MgO (Fm-3m), Pt on Mg's site, charge +1, spin 1/2, about D4h symmetry, nucleus: Mg with 6 O at 2.07 to 2.18 Å, 4.24 Å from the atom with the most spin, mean of 4 alike
functional: PBEsol on HSE06 geometries
remark: the isotropic part lacks core polarization
isotropic ²⁵Mg hyperfine coupling a: -0.61 MHz
axial ²⁵Mg hyperfine coupling b (A∥ = a + 2b): -0.10 MHz